Computed values

According to harmonic transition-state theory on r2SCAN+rVV10//rev-vdW-DF2, ring scission of cyclo[CCCHCHCH]* giving the open chain CCHCHCHC* on Si-terminated TaSi₂(101̄2) (remark: the same calculation in rev-vdW-DF2 missed its lab check on barriers) has a log10 of the backward rate constant in s⁻¹ (300 °C) of 2.5.
According to DFT-HSE06, a gadolinium substitutional on zirconium in HfZrO₄ (space group P1̄) (chemically ordered alloy, elemental reservoirs (Δμi = 0 for all species)) (remark: a hybrid suits this metal reservoir poorly; the guest's 4f shell is frozen; not checked against measurements) has a formation energy with Fermi level in mid gap of 1.36 eV, a most stable charge with Fermi level in mid gap of -1 e, a formation energy with Fermi level at valence band top (charge +1) of 2.35 eV and a formation energy with Fermi level at valence band top (charge -1) of 4.08 eV.
At the PBE0-D3(BJ) on r2SCAN+rVV10 geometries level, the reaction Si-N + NH3 → Si-NH2 + H-N of one molecule with one Si-N bond in a-SiCN:H with 39 at.% H (modeled as Si₃₆N₂₂C₂₈H₅₄) (one 1.79 Å bond screened for low product energy, nearest neighbours 4 N for the attacked Si and 3 Si for the leaving N, whose remaining bonds lie 112° and 127° from this one) (remark: barely checked against measurements; the glass is a bond-switching model; probably about 0.2 eV too low, to judge by coupled cluster on molecules) shows a transition-state energy (relative to the free gas and the empty glass) of 2.98 eV and an activation barrier (from the molecule's lowest state beside the bond) of 3.38 eV.
According to HSE06 on r2SCAN+rVV10 geometries, wurtzite SrO (SG P63/mmc, σij = 0) (remark: not checked against measurements; the wurtzite cell's phonons weren't tested) has a calculated band gap of 4.05 eV.
At the r2SCAN ΔSCF on r2SCAN+rVV10 geometries level, a C atom (bonded to 3 H and In; C-In 2.18 Å) of intact adsorbed InMe3 on clean (1̄11)-oriented monoclinic HfO₂ surface (coverage 0.76 × 10¹⁴ cm⁻²) (remark: its lab check passed, but had no case like this) shows a core-level C 1s binding energy (from the vacuum level of the adsorbate-free surface, calibrated to one measured line) of 288.73 eV.
According to r2SCAN ΔSCF on r2SCAN+rVV10 geometries, a Cl atom (in Cl2Zr; bonded to Zr) of the adsorbed product of the step O-H* + O-ZrCl3* → (O)2ZrCl2* + HCl (earlier: ZrCl4 binds at O-H and loses Cl as HCl) on hydroxylated α-Al₂O₃(0001) (15.3 bridging OH/nm²) (coverage 0.73 × 10¹⁴ cm⁻²) (remark: its lab check passed, but had no case like this; the product may have lower forms) has a core-level Cl 2p3/2 binding energy (from the vacuum level of the adsorbate-free surface, calibrated to one measured line) of 202.24 eV.
According to DFT-PBEsol, a single W atom adsorbed on a pseudomorphic Mo single layer on W(110) (remark: the same calculation in r2SCAN+rVV10 missed its lab check on metal adatoms; the added element's arrangement is assumed) has an adsorption energy from the free atom (negative if bound) of -7.310 eV.
At the ωB97M-V//r2SCAN+rVV10 level, the reaction Zr* + 4 F* + Sn(acac)2(g) → Zr vacancy + ZrF3(acac)(g) + SnF(acac)(g) at a top Zr atom (originally bonded to 6 F) on amorphous ZrF4 (1.39 nm² cell) (remark: r2SCAN+rVV10 missed its lab check on which materials etch; one site of one small amorphous model) shows an overall reaction energy per atom removed of 2.53 eV.